Within SOGGA, trigonal W3MoS7Te (No. 156) is found to have a calculated minimum direct band gap of 0.958 eV.

triclinic C20H20S2 (No. 2) (pressurized to 2 GPa) was studied in r2SCAN0, where its calculated minimum direct band gap equals 4.091 eV.

Within PBE0, tetragonal strontium scandium tantalum oxide (Sr2ScTaO6) (No. 123) is found to have a calculated minimum direct band gap of 3.572 eV.

cubic francium potassium indium chloride (Fr2KInCl6) (No. 225) was studied in SCAN, where its calculated minimum direct band gap equals 4.256 eV.

Within mTASK, monoclinic PNO2F6 (No. 12) is found to have a calculated minimum direct band gap of 4.689 eV.

tetragonal CsHI2 (No. 140) was studied in WC, where its calculated minimum direct band gap equals 3.900 eV.

triclinic ordered Sn1.5Ge1.5Cl8 (No. 1) (uniaxial [100] strain of +4.5%, laterally clamped) was studied in HSE06, where its calculated minimum direct band gap equals 2.458 eV and its mh* (harmonic average over directions) equals 1.116 m₀.

Within HSE06, rhombohedral sodium trichloride (No. 166) (under uniaxial strain of -0.5% in the [1-100] direction) is found to have a calculated minimum direct band gap of 3.943 eV.

trigonal Mg3SeTe2 (No. 164) was studied in r2SCAN, where its calculated minimum direct band gap equals 1.997 eV.

Within WC, tetragonal sodium fluoride (NaF5) (No. 141) is found to have a calculated minimum direct band gap of 1.117 eV.

Within B1WC, rhombohedral potassium hexafluorobromate (No. 166) is found to have a calculated minimum direct band gap of 5.007 eV.

hexagonal thallium rubidium lanthanum oxide (TlRbLa2O4) (No. 187) (using the CsRbLa2O4 cell parameters) was studied in GW (G0W0 from r2SCAN), where its calculated minimum direct band gap equals 2.999 eV.

orthorhombic ordered Sn0.5Si0.5O2 (No. 65) was studied in HSE06, where its calculated minimum direct band gap equals 4.251 eV, its polycrystalline shear modulus in the Voigt-Reuss-Hill approximation equals 143.5 GPa, its Young's modulus E in the Hill approximation equals 364.4 GPa, its Poisson's ratio (Voigt–Reuss–Hill average) equals 0.270, its polycrystalline longitudinal elastic wave velocity vl equals 8.742 km/s and its transverse elastic wave velocity in the polycrystal equals 4.907 km/s.

BaHgAsF (P4/nmm) (on the lattice of BaCdAsF) was studied in HSE06, where its calculated minimum direct band gap equals 0.280 eV.

tetragonal lithium strontium gold oxide (LiSr2AuO4) (No. 123) (biaxial ε∥ = -2%, (001) plane) was studied in HSE06, where its calculated minimum direct band gap equals 3.138 eV, its mh* (harmonic average over directions) equals 1.300 m₀, its strain energy equals 10.93 meV per atom and its average in-plane stress (tensile positive) equals -6.227 GPa.

orthorhombic AgCNS (Pnnm) (-2% uniaxial strain along [001]) was studied in GW (G0W0 from r2SCAN), where its calculated minimum direct band gap equals 3.905 eV.